Calculated properties

## Nb5CrCN5 (Pm, No. 6), tantalum on the niobium site (Ta(Nb)) (site 2 of 5), 1 out of 10
rMS-RPBEl results
remark: not the ground state
electronic DOS in a window of about ±0.4 eV centered on the Fermi energy: 0.380 states/eV per atom
degree of spin polarisation around EF: 5.66 %
cell spin magnetic moment: 5.958 μB
largest on-site spin moment: 2.929 μB

## Au5InSn6 intermetallic (P-3m1, No. 164), antimony on the tin site (Sb(Sn)) (site 3 of 3), 1 out of 18
r²SCAN results
electronic DOS in a window of about ±0.4 eV centered on the Fermi energy: 0.397 states/eV per atom

## Ta2Pd9Au (P4/mmm)
rSCAN results
electronic DOS in a window of about ±0.4 eV centered on the Fermi energy: 0.278 states/eV per atom

## Mn28Co (I-43m)
r²SCAN results
remark: doubtful
electronic DOS in a window of about ±0.4 eV centered on the Fermi energy: 0.816 states/eV per atom
degree of spin polarisation around EF: 3.52 %
largest on-site spin moment: 3.883 μB

## HfRuGa5 intermetallic (P4/mmm, No. 123), neutral ruthenium-on-gallium antisite (Ru(Ga)) (11-fold site), 28-atom simulation cell
r²SCAN results
electronic DOS in a window of about ±0.4 eV centered on the Fermi energy: 0.414 states/eV per atom

## Heusler Co2MnGa (Fm-3m, No. 225), silicon on the gallium site (Si(Ga)), 1 out of 8
GAM results
electronic DOS in a window of about ±0.4 eV centered on the Fermi energy: 0.849 states/eV per atom
degree of spin polarisation around EF: -9.68 %
cell spin magnetic moment: 38.22 μB
largest on-site spin moment: 3.211 μB

## hafnium gallium oxide Hf3GaO (Cmcm, No. 63)
HSEsol+SOC results
electronic DOS in a window of about ±0.4 eV centered on the Fermi energy: 0.386 states/eV per atom

## yttrium palladium germanide YPdGe2 (C2/m, No. 12), nickel on the palladium site (Ni(Pd)), 1 out of 8
r²SCAN results
remark: doubtful: the cells may differ in a second way, such as a distortion that only some of them made, so their differences needn't come from the stated change
electronic DOS in a window of about ±0.4 eV centered on the Fermi energy: 0.312 states/eV per atom

## L12 Ni3Fe, hafnium on the iron site (Hf(Fe)), 1 out of 8
PBEsol results
electronic DOS in a window of about ±0.4 eV centered on the Fermi energy: 0.830 states/eV per atom
degree of spin polarisation around EF: -49.92 %
cell spin magnetic moment: 33.38 μB
largest on-site spin moment: 2.927 μB

## Nb5WC2N4 (Imm2, No. 44), neutral nitrogen-site vacancy (V(N)) (next to 6 Nb), 24-atom simulation cell
PBEsol results
electronic DOS in a window of about ±0.4 eV centered on the Fermi energy: 0.296 states/eV per atom

## Hf5MoSi4 (P4/m)
PBEsol results
electronic DOS in a window of about ±0.4 eV centered on the Fermi energy: 0.459 states/eV per atom

## tetragonal VIr, aluminum on the iridium site (Al(Ir)), 1 out of 16
HSE12s results
remark: doubtful: the cells may differ in a second way, such as a distortion that only some of them made, so their differences needn't come from the stated change
electronic DOS in a window of about ±0.4 eV centered on the Fermi energy: 0.522 states/eV per atom

## Y2ZnAl intermetallic (Fm-3m, No. 225), neutral aluminum-site vacancy (V(Al)), 32-atom simulation cell
SG4 results
electronic DOS in a window of about ±0.4 eV centered on the Fermi energy: 0.779 states/eV per atom

## Pt7In3 (P-1), Au substituting for Pt (site 1 of 4), 1 in 21
optPBE-vdW results
electronic DOS in a window of about ±0.4 eV centered on the Fermi energy: 0.497 states/eV per atom

## Mg2InGa intermetallic (P4/mmm, No. 123), zinc on the indium site (Zn(In)), 25% Zn doping
LDA results
electronic DOS in a window of about ±0.4 eV centered on the Fermi energy: 0.340 states/eV per atom

## NbCuAl2 intermetallic (P4/mmm, No. 123), zinc on the copper site (Zn(Cu)), 1 out of 8
r²SCAN results
electronic DOS in a window of about ±0.4 eV centered on the Fermi energy: 0.247 states/eV per atom

## Ba4Ca3Mg intermetallic (P4/mmm, No. 123), neutral interstitial hydrogen (H(i)), 32-atom simulation cell
r²SCAN results
remark: doubtful: it relaxed to a cell whose proportions differ from the given one's by over 8%
electronic DOS in a window of about ±0.4 eV centered on the Fermi energy: 1.297 states/eV per atom

## dihafnium silicide (I4/mcm, No. 140)
r²SCAN results
electronic DOS in a window of about ±0.4 eV centered on the Fermi energy: 0.394 states/eV per atom

## Sn3Ge2Si7 (Cm)
PBEsol results
electronic DOS in a window of about ±0.4 eV centered on the Fermi energy: 0.130 states/eV per atom

## Ti3Nb2Ru5 intermetallic (P-1, No. 2), hafnium on the niobium site (Hf(Nb)), 1 out of 6
vdW-DF3-opt2 results
electronic DOS in a window of about ±0.4 eV centered on the Fermi energy: 0.714 states/eV per atom

## niobium molybdenum nitride NbMo3N4 (P3m1, No. 156), carbon on the nitrogen site (C(N)) (site 4 of 8), 4.17% C doping
r²SCAN+D3(BJ)-ATM+SOC results
electronic DOS in a window of about ±0.4 eV centered on the Fermi energy: 0.350 states/eV per atom

## W2Al5 intermetallic (P4/mbm, No. 127), neutral aluminum-on-tungsten antisite (Al(W)), 42-atom simulation cell
vdW-DF-cx results
electronic DOS in a window of about ±0.4 eV centered on the Fermi energy: 0.383 states/eV per atom

## CsCl-type TiRu, manganese on the titanium site (Mn(Ti)), 12.5% Mn doping
EV93 results
electronic DOS in a window of about ±0.4 eV centered on the Fermi energy: 0.466 states/eV per atom
degree of spin polarisation around EF: 39.91 %
cell spin magnetic moment: 3.837 μB
largest on-site spin moment: 3.514 μB

## tantalum gallium carbide Ta10Ga6C (P-31m, No. 162), neutral tantalum-site vacancy (V(Ta)) (site 2 of 3), 34-atom simulation cell
r²SCAN+D3(BJ) results
electronic DOS in a window of about ±0.4 eV centered on the Fermi energy: 0.433 states/eV per atom